* pristine (110) facet of rutile-type TiO2, surface Ti atom (bonded to 5 O, and to C of the adsorbate; 0.9 Å below the adsorbate-free surface's top heavy atom) beside the adsorbed product of the step InMe3 → InMe2* + Me*, adsorbate coverage of 0.87 per nm²: PBEsol ΔSCF on r²SCAN+rVV10 geometries (remark: its lab check passed, but had no case like this; its calibration, in a metal, may not carry over; the product may have lower forms; less sure, as electrons probably drifted into a level that the hole pulls down; less sure for a transition metal in a compound) Ti 2p3/2 binding energy (referenced to the vacuum level of the adsorbate-free surface, calibrated to one measured line) 463.04 eV